Computed values

K5SiN3 (P-4m2) by r2SCAN → energy of formation -0.37 eV/atom
Li6Ni2CuN3 (P-3m1) by r2SCAN → energy of formation -0.38 eV/atom
MoMn4Fe3 (Fmmm) by r2SCAN → energy of formation 0.17 eV/atom
SnSi5 (Imm2) by r2SCAN → energy of formation 0.07 eV/atom
CuAu2O4 (Fddd) by r2SCAN → energy of formation -0.25 eV/atom
ScTaO3S (Pmmm) by r2SCAN+rVV10 → energy of formation -2.85 eV/atom
La3Cu2GaO9 (P-3c1) by r2SCAN+U → energy of formation -2.51 eV/atom
Fe3O4 (C2/m) by r2SCAN+U → energy of formation -1.64 eV/atom; vs measured: Fe3O4 (Fd-3m): formation enthalpy = -1118.4 kJ/mol